r2SCAN meta-GGA gives RuPd3As2 (Ibam) a Re εr at 633 nm wavelength of 1.0 and an imaginary dielectric function ε2(633 nm) of 23.
r2SCAN meta-GGA predicts that Sr2NiAgP2 (P-6m2) has a Re εr at 633 nm wavelength of 7.6 and an imaginary dielectric function ε2(633 nm) of 6.0.
r2SCAN meta-GGA gives La2Rh2Zn15 (R-3m) a Re εr at 633 nm wavelength of -9.0 and an imaginary dielectric function ε2(633 nm) of 19.
r2SCAN meta-GGA predicts that LaCuAl4Ge2 (R-3m) has a Re εr at 633 nm wavelength of 14 and an imaginary dielectric function ε2(633 nm) of 21.